First-principles data

Compound; Method; Remark; Result
F-43m CdS(100) on C2/c NdB3O6(10-1); r2SCAN+rVV10 with HSE06 band edges; 4f levels left out; "hole barrier from CdS into NdB3O6 2.40 eV; electron barrier from NdB3O6 into CdS -2.94 eV"
Pm-3m Ca3SnO(100) on R-3c AlF3(01-12), fit 2; r2SCAN+rVV10; -; "ideal work of separation 1.18 J/m2; shortest interatomic distance across the interface 1.76 angstrom; interface dipole -2.38 eV"
rhombohedral BiI3(01-12)/cubic InP(111)A, coincidence cell 2; r2SCAN+rVV10; -; "ideal work of separation 0.634 J/m2; shortest interatomic distance across the interface 2.49 angstrom; interface dipole 0.104 eV"
tetragonal Ba2Nb5O9(001)/tetragonal ZnGa2Te4(100); r2SCAN+rVV10; this method failed a lab check: work of separation; ideal work of separation 0.894 J/m2
In0.625Al0.375Sb/In0.6875Ga0.3125As0.0625Sb0.9375 heterojunction on In0.625Al0.375Sb(001); HSE06 + spin-orbit coupling; a layer has next to no gap; "electron barrier from In0.625Al0.375Sb into In0.6875Ga0.3125As0.0625Sb0.9375 -0.557 eV; hole barrier from In0.625Al0.375Sb into In0.6875Ga0.3125As0.0625Sb0.9375 -0.154 eV; computed E_g(In0.625Al0.375Sb) 0.759 eV; computed E_g(In0.6875Ga0.3125As0.0625Sb0.9375) 0.0474 eV"
SnSe(010) (Cmcm)/cubic Si(100); r2SCAN+rVV10; -; "shortest interatomic distance across the interface 2.35 angstrom; interface dipole -0.910 eV"
L12 NbIr3(110)/cubic MgSe2(110), coincidence cell 2; r2SCAN+rVV10; this method failed a lab check: work of separation; ideal work of separation 3.16 J/m2
cubic Ir(111)/cubic CdS(111)A; r2SCAN+rVV10; this method failed a lab check: work of separation; ideal work of separation 2.04 J/m2
orthorhombic OsP2(010) on a hexagonal MoSe2(0001) substrate; r2SCAN+rVV10 with HSE06 band edges; -; "hole barrier from OsP2 into MoSe2 -0.657 eV; electron barrier from MoSe2 into OsP2 -0.681 eV"
MgCl2/MoO3 van der Waals heterostructure; r2SCAN+rVV10 with HSE06 band edges; this method failed a lab check: barrier for holes; hole barrier from MoO3 into MgCl2 -0.425 eV
CaFI on PtSSe; HSE06 with r2SCAN's spin-orbit shift; -; "computed E_g(PtSSe) 2.11 eV; computed E_g(CaFI) 5.25 eV"
hexagonal Pd2Si(10-10) on zircon-type GdVO4(100); r2SCAN+rVV10 with HSE06 band edges; "this method failed a lab check: a barrier's change between two metals on one substrate; 4f levels left out"; "electron Schottky barrier 0.400 eV; hole Schottky barrier 4.06 eV"
cubic PbTe(100)/cubic InP(110); r2SCAN+rVV10; -; "ideal work of separation 0.416 J/m2; shortest interatomic distance across the interface 2.49 angstrom; interface dipole -0.433 eV"
bcc Nb(110)/orthorhombic Ag2SeO4(011); r2SCAN+rVV10; -; "shortest interatomic distance across the interface 1.97 angstrom; interface dipole -0.800 eV"
tetragonal AuI(001)/monoclinic As2Se3(010); r2SCAN+rVV10; -; "ideal work of separation 0.234 J/m2; shortest interatomic distance across the interface 3.40 angstrom; interface dipole -0.0641 eV"
hexagonal Ti2AlC(0001)/tetragonal MoO2(100), coincidence cell 2; r2SCAN+rVV10; -; "ideal work of separation 4.77 J/m2; shortest interatomic distance across the interface 1.96 angstrom; contact potential difference (CPD) -1.47 eV"
rutile IrO2(110) on tetragonal PbClF(001); r2SCAN+rVV10 with HSE06 band edges; this method failed a lab check: a barrier's change between two metals on one substrate; "electron Schottky barrier 1.83 eV; hole Schottky barrier 2.46 eV"
cubic Na2Se(111) on a monoclinic Bi2Se3O10(100) substrate; r2SCAN+rVV10 with HSE06 band edges; -; "hole barrier from Na2Se into Bi2Se3O10 2.30 eV; electron barrier from Bi2Se3O10 into Na2Se 0.558 eV"
hexagonal Ru(10-10)/tetragonal Ba4As2O(001), coincidence cell 3; r2SCAN+rVV10; this method failed a lab check: work of separation; ideal work of separation 1.60 J/m2
cubic KMnF3(100)/cubic Ge(100); r2SCAN+rVV10; -; "ideal work of separation 0.602 J/m2; shortest interatomic distance across the interface 2.01 angstrom; interface dipole -1.45 eV"
Fddd InOF(100) on R-3c CaCO3(10-14); r2SCAN+rVV10 with HSE06 band edges; -; "hole barrier from InOF into CaCO3 -1.31 eV; electron barrier from CaCO3 into InOF -5.30 eV"
Fm-3m Rh(110) on Cmcm Ta3N5(001), fit 2; r2SCAN+rVV10 with HSE06 band edges; this method failed a lab check: a barrier's change between two metals on one substrate; "electron Schottky barrier 0.584 eV; hole Schottky barrier 1.65 eV"
cubic BAs(110) on a cubic InP(110) substrate; r2SCAN+rVV10 with HSE06 band edges; -; "hole barrier from BAs into InP 0.861 eV; electron barrier from InP into BAs 1.23 eV"
amorphous P0.5Si0.5O1.64N0.41/GaN; r²SCAN; a learned potential made the glass; "dielectric film density 2.20 g cm⁻³; optical permittivity of the dielectric 2.32"